orthorhombic BaSrCa2Zn2Te6 in Amm2
functional: GGA-PBEsol
mean electronic relative permittivity: 7.695
long-wavelength refractive index (mean over directions): 2.774

tetragonal VAu5 intermetallic in P4/mmm
functional: GGA-PBEsol
remark: not the ground state; doubtful
volume: 16.3 Å³/atom

Cd3Mg2Te5 in I-4m2
functional: PET-OMAD-S (machine-learned potential)
mean lattice thermal conductivity at 300 K: 4.143 W/(m K)
lattice thermal conductivity across the c axis at 300 K: 4.636 W/(m K)
mean lattice thermal conductivity at 300 K with a single isotope of each element: 4.206 W/(m K)

Mg2Zn4S2TeSe3 in C2
functional: r²SCAN
hole mass (harmonic mean over directions): 0.421 m_e
highest zone-centre vibration of the computed cell: 339.9 cm⁻¹
energy of mixing from MgZn2SSe2 and MgZn2STe2 in the Imm2 structure: 0.170 meV/atom

rhombohedral B4AlPSb4 in R3m
functional: HSE06
formation energy: 0.29 eV/atom

ZnTiO3 in Cmc21
functional: rigid-ion Morse (force field)
remark: doubtful: it relaxed to a cell whose proportions differ from the given one's by over 8%
shear modulus (Hill average): 86.10 GPa
Young's modulus (Hill average): 222.8 GPa
energy relative to the R-3 structure: -14.74 meV/atom
Poisson's ratio (Hill average): 0.294
longitudinal speed of sound in a polycrystal: 7.529 km/s
transverse speed of sound in a polycrystal: 4.069 km/s

cubic HfCo2In intermetallic in Fm-3m
functional: GGA-PBEsol
net magnetic moment: 0.26 μB/atom

cubic LiHfRhSn intermetallic in F-43m
functional: PET-OMAD-S (machine-learned potential)
bulk modulus: 131 GPa